Formula	Space group	Functional	Remark	Energy of mixing ΔE$_{mix}$ (reference states: TiSn$_3$S$_4$Te$_4$ and TiSn$_3$S$_4$Se$_4$, both in space group R3m) [meV per atom]
S$_4$SeSn$_3$Te$_3$Ti	Cm, no. 8	PBE+rVV10L	doubtful: it includes the strain energy of another functional's geometry	-10.85